First-principles data

Calculations on brittle cleavage parallel to the (311) crystallographic plane of Rh (Fm3̄m) (cleaved between atomic layers spaced 1.15 Å apart) with r²SCAN+rVV10 on r²SCAN geometries (remark: not checked against measurements; r2SCAN probably overstates the clean faces' magnetism) yield a relaxed work of separation (both faces together, in the 1×1 cell) of 6.17 J/m², a rigid work of separation (both faces together, unrelaxed) of 6.40 J/m² and a peak traction (in rigid separation, estimated at r2SCAN's peak opening) of 35.7 GPa.

Calculations on brittle cleavage parallel to the (110) crystallographic plane of HfSi₂ (Cmcm) (C49 structure, axes c < a < b, cut between atomic planes 0.70 Å apart, with Si outermost on both sides, reconstructed in a cell of 3.64 × 15.05 Å) with r2SCAN meta-GGA (remark: not checked against measurements; r2SCAN probably overstates the clean faces' magnetism; may depend on the slab's thickness; the slab may have begun to change phase, so it may depend on the thickness) yield a relaxed work of separation (both faces together, for the lowest structure found in r2SCAN) of 3.63 J/m².

With RPBE on rescaled r²SCAN geometries, we obtain for brittle cleavage parallel to the (110) crystallographic plane of TiSi (Pnma) (FeB-type structure, b < c < a setting, cleaved across a 0.47 Å interplanar gap, Ti-terminated on both faces) (remark: not checked against measurements) a relaxed work of separation (both faces together, in the 1×1 cell) of 3.30 J/m², a rigid work of separation (both faces together, unrelaxed) of 3.72 J/m² and a peak traction (in rigid separation, estimated at r2SCAN's peak opening) of 27.3 GPa.

Calculations on cleavage on the (0001) plane of ZnO (P63mc) (wurtzite structure, cut between atomic planes 1.98 Å apart, with Zn outermost on one side and O on the other) with r2SCAN meta-GGA (remark: not checked against measurements; may depend on the slab's thickness) yield a relaxed work of separation (both faces together, in the 1×1 cell) of 3.96 J/m², a rigid work of separation (both faces together, unrelaxed) of 4.47 J/m² and a rigid work of separation per broken bond of 2.54 eV.

Calculations on cleavage on the (10-11) plane of TiB2 (P6/mmm) (AlB2-type structure, cut between atomic planes 1.36 Å apart, with B outermost on both sides) with RPBE on rescaled r²SCAN geometries (remark: not checked against measurements) yield a relaxed work of separation (both faces together, in the 1×1 cell) of 5.79 J/m², a rigid work of separation (both faces together, unrelaxed) of 6.27 J/m² and a peak traction (in rigid separation, estimated at r2SCAN's peak opening) of 52.3 GPa.

Calculations on brittle cleavage parallel to the (211) crystallographic plane of CaO (Fm3̄m) (calcium and oxygen in the top layer of each fracture surface, split between planes spaced 0.98 Å apart) with PBEsol on rescaled r²SCAN geometries (remark: not checked against measurements) yield a relaxed work of separation (both faces together, in the 1×1 cell) of 3.82 J/m², a rigid work of separation (both faces together, unrelaxed) of 6.03 J/m² and a peak traction (in rigid separation, estimated at r2SCAN's peak opening) of 29.4 GPa.

With RPBE on rescaled r²SCAN geometries, we obtain for cleavage on the (10-10) plane of Pd2Al3 (P-3m1) (D513 structure, cut between atomic planes 1.22 Å apart, with Al outermost on one side and Pd and Al on the other) (remark: not checked against measurements) a relaxed work of separation (both faces together, in the 1×1 cell) of 2.51 J/m², a rigid work of separation (both faces together, unrelaxed) of 2.74 J/m² and a peak traction (in rigid separation, estimated at r2SCAN's peak opening) of 17.1 GPa.

Calculations on cleavage on the (111) plane of AlP (F-43m) (cut between atomic planes 2.37 Å apart, with Al outermost on one side and P on the other) with r2SCAN meta-GGA (remark: not checked against measurements; may depend on the slab's thickness) yield a relaxed work of separation (both faces together, in the 1×1 cell) of 3.63 J/m², a rigid work of separation (both faces together, unrelaxed) of 3.72 J/m² and a rigid work of separation per broken bond of 3.01 eV.

Calculations on cleavage on the (100) plane of Ni3Si (Pm-3m) (L12 structure, cut between atomic planes 1.73 Å apart, with Ni and Si outermost on one side and Ni on the other) with r²SCAN+rVV10 on r²SCAN geometries (remark: not checked against measurements; r2SCAN probably overstates the clean faces' magnetism) yield a relaxed work of separation (both faces together, in the 1×1 cell) of 6.01 J/m², a rigid work of separation (both faces together, unrelaxed) of 6.21 J/m² and a peak traction (in rigid separation, estimated at r2SCAN's peak opening) of 40.7 GPa.

Calculations on cleavage along a (0001) plane doped with Ni at Ru sites in Ru (P6₃/mmc) (1 Ni per 4 primitive in-plane unit cells (planar density 3.95 × 10¹⁴ cm⁻²), electrically neutral cell, fracture plane between layers initially 2.13 Å apart) with PBEsol on rescaled r²SCAN geometries (remark: not checked against measurements) yield a relaxed work of separation (both faces together) of 5.76 J/m².

With r2SCAN meta-GGA, we obtain for cleavage on the (110) plane of CuBe (Pm-3m) (cut between atomic planes 1.89 Å apart, with Cu and Be outermost on both sides) (remark: not checked against measurements) a relaxed work of separation (both faces together, in the 1×1 cell) of 3.89 J/m², a rigid work of separation (both faces together, unrelaxed) of 3.91 J/m², a peak traction (in rigid separation) of 28.2 GPa, an opening at the peak traction of 0.6 Å and a rigid work of separation per broken bond of 0.31 eV.

Calculations on cleavage on the (100) plane of BeSe (F-43m) (cut between atomic planes 1.29 Å apart, with Se outermost on one side and Be on the other) with r²SCAN+rVV10 on r²SCAN geometries (remark: not checked against measurements; may depend on the slab's thickness) yield a relaxed work of separation (both faces together, in the 1×1 cell) of 5.32 J/m² and a rigid work of separation (both faces together, unrelaxed) of 5.40 J/m².

With r²SCAN on rescaled PBEsol geometries, we obtain for cleavage through a sheet of Ta on Co sites in the (0001) plane of Co (P63/mmc) (4.78 Ta per nm² or 1 per 4 primitive cells of the plane, neutral cell, cut between atomic planes 1.98 Å apart) (remark: not checked against measurements) a relaxed work of separation (both faces together) of 4.42 J/m².

Calculations on cleavage along a (100) plane doped with Ag at Mo sites in Mo (Im3̄m) (1 Ag per 4 primitive in-plane unit cells (planar density 2.52 × 10¹⁴ cm⁻²), electrically neutral cell, fracture plane between layers initially 1.58 Å apart) with PBEsol on rescaled r²SCAN geometries (remark: not checked against measurements; may be of another magnetic state) yield a relaxed work of separation (both faces together) of 5.93 J/m².

Calculations on brittle cleavage parallel to the (011̄1) crystallographic plane of Al₂O₃ (R3̄c) (corundum-type structure, a corrugated cut whose sides interlock by 0.44 Å, with O outermost on both sides) with HSE06 on r²SCAN geometries (remark: not checked against measurements; may depend on the slab's thickness) yield a relaxed work of separation (both faces together, in the 1×1 cell) of 4.27 J/m².

With RPBE on rescaled r²SCAN geometries, we obtain for cleavage along a (111) plane doped with V at Ir sites in Ir (Fm3̄m) (1 V per 4 primitive in-plane unit cells (planar density 3.91 × 10¹⁴ cm⁻²), electrically neutral cell, fracture plane between layers initially 2.22 Å apart) (remark: not checked against measurements; may be of another magnetic state) a relaxed work of separation (both faces together) of 4.49 J/m².

Calculations on cleavage through a sheet of Sn on Cu sites in the (111) plane of Cu (Fm-3m) (2.01 Sn per nm² or 1 per 9 primitive cells of the plane, neutral cell, cut between atomic planes 2.06 Å apart) with PBEsol on rescaled r²SCAN geometries (remark: not checked against measurements) yield a relaxed work of separation (both faces together) of 2.82 J/m².

With PBEsol on rescaled r²SCAN geometries, we obtain for brittle cleavage parallel to the (101̄0) crystallographic plane of Os (P6₃/mmc) (cleaved between atomic layers spaced 1.58 Å apart) (remark: not checked against measurements; may be of another magnetic state) a relaxed work of separation (both faces together, in the 1×1 cell) of 7.73 J/m², a rigid work of separation (both faces together, unrelaxed) of 8.00 J/m² and a peak traction (in rigid separation, estimated at r2SCAN's peak opening) of 57.4 GPa.

With RPBE on rescaled r²SCAN geometries, we obtain for cleavage along a (110) plane decorated with H interstitials in Nb (Im3̄m) (1 H per 4 primitive in-plane unit cells (planar density 3.24 × 10¹⁴ cm⁻²), electrically neutral cell, fracture plane between layers initially 2.34 Å apart) (remark: not checked against measurements) a relaxed work of separation (both faces together) of 3.62 J/m².

With RPBE on rescaled r²SCAN geometries, we obtain for brittle cleavage parallel to the (101̄0) crystallographic plane of Ti₂AlN (P6₃/mmc) (MAX-phase structure, a corrugated cut whose sides interlock by 0.86 Å, with Al outermost on both sides) (remark: not checked against measurements) a relaxed work of separation (both faces together, in the 1×1 cell) of 3.08 J/m².